{"compound": "solid Re(C8H7)(CO)3 (C8H7 has SMILES C1=Cc2ccc[c-]2C1)", "system": "molecular crystal, space group P-1, 2 formula units per primitive cell", "method": "rev-vdW-DF2", "average rhenium–carbon bond length [Å]": 2.175, "shortest nonbonded H...H distance between molecules [Å]": 2.15, "smallest intermolecular O–H separation [Å]": 2.47, "smallest intermolecular C–H separation [Å]": 2.75, "smallest intermolecular Re–O separation [Å]": 4.12}